According to PBEsol+D3, Cl3F (space group Cmc21) has a formation enthalpy of -0.48 eV per atom.
According to LDA, AlInO3 (space group #161) (remark: doubtful: it includes the strain energy of another functional's geometry) has a formation enthalpy of -2.68 eV per atom.
According to r²SCAN+D3(BJ), ordered MgVI0.5Br3.5 (space group #8) (remark: not the ground state) has a formation enthalpy of -1.62 eV per atom.
According to PBEsol, HgAsP (space group #156) has a formation enthalpy of 0.09 eV per atom.
At the vdW-DF2 level, ZrPtSe3Te (space group P3m1) shows a formation enthalpy of -0.84 eV per atom.
At the r²SCAN level, WNbS2Se2 (space group P3m1) (remark: doubtful: it includes the strain energy of another functional's geometry) shows a formation enthalpy of -0.91 eV per atom.
At the r²SCAN level, AlGaZr (space group #129) shows a formation enthalpy of -0.58 eV per atom.
At the PET-OMat-S (machine-learned potential) level, Hf4AsSnN2 (space group P-6m2) shows a formation enthalpy of -1.19 eV per atom.
At the r²SCAN+rVV10 level, ZrHfGeS6 (space group P3m1) shows a formation enthalpy of -1.35 eV per atom.
At the r²SCAN level, InCu2W (space group #123) shows a formation enthalpy of 0.31 eV per atom.
According to r²SCAN+SOC, YAcK2Se4 (space group #10) has a formation enthalpy of -2.06 eV per atom.
According to optB88-vdW, ordered AlAs0.25Sb0.75 (space group #25) has a formation enthalpy of -0.31 eV per atom.